Calculated properties

Ba-substituted perovskite SrTiO3 (4 Ba on Sr sites per 8 formula units), one quasi-random cell, (001) film clamped to the lattice of LaNiO3, space group P42mc, pseudocubic axes a ≤ b by DFT-PBEsol (remark: not checked against measurements; functionals give different forms of the perovskite cell; for one orientation of the dopants; the cell is polar, so this may be a frozen ferroelectric's response; omits the quantum motion that keeps real SrTiO3 non-polar; includes local shifts around the defects) -> P_ionic from formal oxidation states 47.6 μC/cm²
Ba-substituted perovskite SrTiO3 (3 Ba on Sr sites per 4 formula units), lowest arrangement found, (111) film clamped to the lattice of SrRuO3, space group Pm, pseudocubic axes a ≤ b ≤ c by DFT (LDA) (remark: not checked against measurements; for one orientation of the dopants; the cell is polar, so this may be a frozen ferroelectric's response; omits the quantum motion that keeps real SrTiO3 non-polar; includes local shifts around the defects) -> P_ionic from formal oxidation states 10.4 μC/cm²
RP-phase Sr2TiO4 with 1 Ba_Sr per 4 f.u., stress-free, space group P4mm, the ideal Ruddlesden-Popper cell's axes a ≤ b by DFT-PBEsol (remark: not checked against measurements; the cell is polar, so this may be a frozen ferroelectric's response; includes local shifts around the defects) -> P_ionic from formal oxidation states 1.0 μC/cm²
Hf-substituted perovskite CaTiO3 (4 Hf on Ti sites per 8 formula units), one quasi-random cell, stress-free, space group P1, pseudocubic axes a ≤ b ≤ c by DFT-PBEsol (remark: not checked against measurements; the cell is polar, so this may be a frozen ferroelectric's response; includes local shifts around the defects) -> P_ionic from formal oxidation states 8.0 μC/cm²
superlattice of alternating (001) layers of perovskite SrTiO3 and BaZrO3, 1 and 1 cation planes in turn, stress-free, space group Pc, pseudocubic axes a ≤ b by r2SCAN+rVV10 (remark: not checked against measurements; the cell is polar, so this may be a frozen ferroelectric's response; omits the quantum motion that keeps real SrTiO3 non-polar) -> P_ionic from formal oxidation states 17.2 μC/cm²
anatase TiO2 with 1 Ba for Ti and 1 O vacancy in 16 formula units, lowest arrangement found, stress-free, space group Pm, the ideal anatase cell's axes a ≤ b by DFT (LDA) (remark: not checked against measurements; the anatase cell is partly reconstructed; functionals disagree on whether it's polar; the cell is polar, so this may be a frozen ferroelectric's response; includes local shifts around the defects) -> P_ionic from formal oxidation states 16.1 μC/cm²
perovskite SrTiO3 with 1 Mg for Ti and 2 Ta for Ti in 8 formula units, lowest arrangement found, stress-free, space group P4, pseudocubic axes a ≤ b ≤ c by DFT (LDA) (remark: not checked against measurements; the cell is polar, so this may be a frozen ferroelectric's response; omits the quantum motion that keeps real SrTiO3 non-polar; includes local shifts around the defects) -> P_ionic from formal oxidation states 4.2 μC/cm²
8-formula-unit SrTiO3 perovskite supercell with 2 La substituted for Sr and 2 Sc for Ti, one quasi-random cell, stress-free, space group Cc, pseudocubic axes a ≤ b ≤ c by DFT-PBEsol (remark: not checked against measurements; the cell is polar, so this may be a frozen ferroelectric's response; its symmetry isn't settled; omits the quantum motion that keeps real SrTiO3 non-polar; includes local shifts around the defects) -> P_ionic from formal oxidation states 19.4 μC/cm²